First-principles data

compound, symmetry, system, method, WF [eV], measured
Ti2VC2N, I4mm, "(110) surface, 6.3 Å film", revPBE, 3.33, -
NbMoS4, C2/m, "sheet, N = 2 layers", r2SCAN+rVV10, 6.24, -
PtCdPb, -, "(110) film, about 9 Å thick, with silver in place of the outermost cadmium", DFT (PBE), 4.38, -
gray As, -, "(11-20) surface plane, film thickness 5.7 Å", DFT (PBEsol), 4.79, "As (R-3m): work function = 3.75 eV (flagged relatively uncertain, photoemission)"